Calculated properties

Bi₂Sn₃Se₆ (space group R3̄m, #166)
functional: DFT (r2SCAN)
r2SCAN high-frequency relative permittivity: 24.36

Cu2CdSnS4 (space group I-4)
functional: r2SCAN+rVV10
formation energy: -0.52 eV/atom

Ba₅Al₂Sb₆ (space group Pbam, #55)
functional: hybrid DFT (HSE06)
calculated energy gap: 0.50 eV

Sr24Ca7PdO32 (space group R3m)
functional: PBE0
calculated energy gap: 3.32 eV

SrMg4In8 (space group I4/mmm)
functional: DFT (r2SCAN)
calculated energy gap: 0.00 eV

tantalum trisulphide (TaS₃) (space group C2/m, #12)
functional: r2SCAN+D4
shear modulus μ: 21 GPa
modulus of elasticity in tension: 53 GPa
experiment: TaS3 (orthorhombic, C2221): Young's modulus 350 GPa (298 K, along chain axis, vibrating reed)

SiC6P2H18Cl4 (space group P21/c)
functional: hybrid DFT (HSE06)
calculated E_g (direct): 5.55 eV

CdInAsS (space group R3m)
functional: r2SCAN+rVV10, harmonic
frequency of the lowest-lying optic mode at the Brillouin-zone centre (r²SCAN, imaginary taken as negative): 41 cm-1
highest zone-centre mode frequency from r²SCAN, neglecting LO–TO splitting: 278 cm-1
r2SCAN frequency of the softest cell-doubling mode (imaginary shown as negative): 31 cm-1
highest frequency in the r²SCAN phonon dispersion: 314 cm-1
avg. phonon freq. (DFT, r2SCAN): 159 cm-1
upper-to-lower edge frequency ratio of the lowest phonon band gap (r2SCAN, 1 if no gap): 1.24

Zr₂Ni₂Hg (space group P4/mbm, #127), (110) face
functional: the study of adsorption in HSE06 (starting from r2SCAN's structures)
ΔE_H* (HSE06): -1.05 eV

hcp Mn (space group P63/mmc), no spin
functional: DFT (r2SCAN)
ρ: 8.76 g cm⁻³
crystal binding energy relative to isolated atoms: 2.69 eV/atom
DOS at E_F: 1.205 per eV per atom
experiment: Mn (I-43m): cohesive energy 280.7 kJ/mol (enthalpy of atomization); Mn (α, I-43m): density 7.43 g/cm³ (298 K)

Y3RhGa3 (space group Cmcm)
functional: DFT (r2SCAN)
calculated energy gap: 0.00 eV

LiAlTiO₄ (space group P4₃22, #95), (211) face
functional: DFT (r2SCAN)
surface energy per unit area: 1.50 J m-2

Ca₄Pd₄Si₃ (space group C2/c, #15)
functional: DFT (r2SCAN)
formation energy: -0.84 eV/atom

Na₄(AsO₄)(OH) (space group Pnma, #62)
functional: r2SCAN+rVV10
formation energy: -1.79 eV/atom

Zr₄Ti₃ (space group P6₃/m, #176), (101̄2) face
functional: DFT (r2SCAN)
work function Φ: 3.66 eV

rhodium dihydride (RhH₂) (space group Fm3̄m, #225)
functional: DFT (r2SCAN)
formation energy: 0.00 eV/atom

Hf₂Ti₂N₃ (space group C2/m, #12), (311̄) face
functional: PET-MAD, on structures that it relaxed and DFT didn't
remark: on (31−1), next to Ti
MLIP activation barrier E_a for dissociation of adsorbed H₂ at MLIP-optimized geometries: 0.13 eV
H₂ dissociation TS energy from a machine-learning potential on structures it optimized: -0.08 eV

ZnBeSi₂N₄ (space group I4̄, #82), (110) face
functional: HSE06, as a correction to r2SCAN+rVV10
remark: from the mean of two faces 0.9 eV apart
IP (HSE06): 7.24 eV
depth of the HSE06 conduction band minimum below the vacuum level: 2.44 eV

ZrNb2C3 (space group C2/m), slab: large
functional: DFT (r2SCAN)
fluorine adsorption energy calculated with the r²SCAN functional: -1.543 eV

Ag₂CdSiSeS₃ (space group Pmn2₁, #31), (100) face, slab: large
functional: the study of adsorption in HSE06 (starting from r2SCAN's structures)
remark: at this coverage
ΔE_H* (HSE06): 0.87 eV

La4PtO8 (space group C2/m)
functional: r2SCAN+U+rVV10
atomic volume: 14.7 Å³/atom

LiInSi₂O₆ (space group C2/c, #15)
functional: r2SCAN (on a learned potential's structures, which DFT didn't relax again where its forces were small, with any size correction from that potential's own relaxations)
migration energy E_m of Cu_i along the easiest route: 0.846 eV

spinel iron(II) orthogermanate, u: Fe 4
functional: r2SCAN+U with 4 eV on Fe
OER overpotential: 1.27 V
free energy change from *OH to *O: 2.50 eV
ΔG_OH*: 0.61 eV

CaY₂Ge₄O₁₂ (space group Cmme, #67)
functional: hybrid DFT (HSE06)
atomic volume: 13.4 Å³/atom

BiTiRuO₆ (space group P312, #149), (0001) face
functional: DFT (r2SCAN)
remark: may be polar
surface energy per unit area: 1.13 J m-2

MgBe₇Cd₈Sn₁₆P₃₂ (space group P4̄, #81)
functional: r2SCANh
atomic volume: 22.7 Å³/atom

EuMg2Al2N4 (space group Cm)
functional: r2SCAN+rVV10
atomic volume: 12.1 Å³/atom

CuMgInTe₃ (space group Cm, #8)
functional: r2SCAN+rVV10
incompressibility: 46 GPa

olivine FePO4 (space group Pnma)
functional: r2SCAN+U
ρ: 3.64 g cm⁻³
formation energy with respect to competing phases: -22 meV atom⁻¹
experiment: density 3.672 g/cm³ (heterosite, calculated from X-ray cell)

BaGd₂NiO₅ (space group Immm, #71)
functional: DFT (r2SCAN)
net magnetic moment μ: 0.00 μB per atom

FeCo₆Al₃ (space group P2₁/m, #11), (001) face
functional: DFT (r2SCAN)
surface energy per unit area: 2.58 J m-2

ordered ZnTe₀.₇₅Se₀.₂₅ (space group P4̄3m, #215), H at an interstitial site (Hᵢ)
functional: r2SCAN+rVV10
M_tot(host cell + one H atom) − M_tot(host cell): 0.00 Bohr magnetons